formula & space group & system & theory & remark & result & observed \\
\hline
AuAg6Zn2 & - & (110) film, about 11 Å thick (on the ordered crystal's own axes), with Cu for the outermost Ag & DFT-LDA & - & DOS within ~0.2 eV of E$_F$ 0.255 states/eV per atom & - \\
Rh$_3$NiZn$_4$ & P4/mmm & - & PBEsol+SOC & - & DOS within ~0.4 eV of E$_F$ 0.707 states/eV per atom & - \\
CaF$_2$ & P4$_2$/mnm & - & PBE0 & - & incompressibility 68 GPa & CaF2 (Fm-3m): bulk modulus = 82.71 GPa (single crystal) \\
Ti15BiGa8N8 & P3m1 & - & HSE06 hybrid DFT & - & DOS within ~0.4 eV of E$_F$ 0.349 states/eV per atom & - \\
Ta$_3$Nb$_4$ & I4/mmm & Mo incorporated on the Ta sublattice (site 1 of 2), 1 in 15 & r²SCAN+SOC & doubtful: it includes the strain energy of another functional's geometry & substitution energy E$_{sub}$ -0.29 eV & - \\
Ni$_3$Sb & Pm$\bar{3}$n & Bi incorporated on the Sb sublattice, 1 in 8 & r2SCAN meta-GGA & - & substitution energy E$_{sub}$ 1.22 eV & - \\
SrCuGa$_6$ & P4/mmm & neutral vacant Ga site (next to 2 Cu and 3 Ga), 32-atom cell & r2SCAN meta-GGA & - & average displacement of first-nearest-neighbor atoms away from the defect site -0.078 angstrom; largest host-atom relaxation distance 0.203 angstrom & - \\
Ti$_2$Cu$_3$Al & Cmmm & (010) surface, 12.7 Å film & AM05 & doubtful: it includes the strain energy of another functional's geometry & surface energy 2.26 J/m² & - \\
Ru$_4$Bi$_7$Pb & Cm & - & r2SCAN meta-GGA & - & mass density 11.89 g/cc; average nearest-neighbor distance 2.726 angstrom; a-axis lattice constant 12.51 angstrom; lattice parameter b 6.672 angstrom; c lattice constant 9.340 angstrom; angle β between the conventional lattice vectors a and c 132.0 ° & - \\
Ti$_5$Ru$_4$Al & P4/mmm & neutral Ti-on-Al antisite, 40-atom cell & r2SCAN meta-GGA & - & average displacement of first-nearest-neighbor atoms away from the defect site -0.006 angstrom; largest host-atom relaxation distance 0.033 angstrom & - \\
Nb2Ru & I4/mmm & (001) surface, 4.8 Å film & MACE-MPA-0 (machine-learned potential) & - & surface energy 2.45 J/m² & - \\
TaSi & P2$_1$3 & (001) surface, 7.5 Å film & LDA (VWN) & doubtful: it includes the strain energy of another functional's geometry & surface energy 2.50 J/m² & - \\